compound  system  method  remark  result
Sn_Si substitutional impurity at the MoSi₂(110)∥Si(001) interface  1.12 × 10¹⁴ atoms per square centimeter  HSE06  an idealized interface; the same calculation in r2SCAN failed its lab check  energy relative to the main interface site (in place of Si, in the interior of Si) 0.42 eV; energy relative to the main interface site (in place of Si, in the third atomic layer of Si) 0.09 eV; energy relative to the main interface site (in place of Si, in the first atomic layer of Si) 0.00 eV; energy relative to the main interface site (in place of Si, in the interior of MoSi2) 1.84 eV
cubic TbZn (110)/cubic SrF₂ (111) junction  -  r²SCAN+rVV10  this method failed a lab check: work of separation  work of separation 0.81 J/m²
trigonal SrMg₂As₂ (0001)/rhombohedral MoS₂ (0001) stack  -  r²SCAN+rVV10 with HSE06 band edges  -  valence offset (film less substrate) 1.03 eV; conduction offset (film less substrate) 1.47 eV
Ga_Si substitutional impurity at the NiSi₂(001)∥Si(001) interface  1.69 × 10¹⁴ atoms per square centimeter  r2SCAN  the reference site may not be converged; an idealized interface; this method failed its lab check  segregation energy (from the interior of Si) -0.80 eV; segregation energy (from the interior of NiSi2) 0.22 eV; partition energy (inside NiSi2 less inside Si) -1.02 eV